PtTa in Pmma, orthorhombic, (001) surface, 5.0 Å film by MVS => theoretical electronic band gap 0.00 eV [measured: bulk PtTa (phase not stated): band gap = 0 eV (a metal, no gap)]